First-principles data

- Cd2SnGeO6 in R3: MACE-MPA-0 (machine-learned potential) volume per atom 11.8 Å³ per atom
- Ta2Hf2CN3 in No. 187: PET-OMAD-S (machine-learned potential) (remark: without LO-TO splitting) ω_max(Γ) 603 cm^-1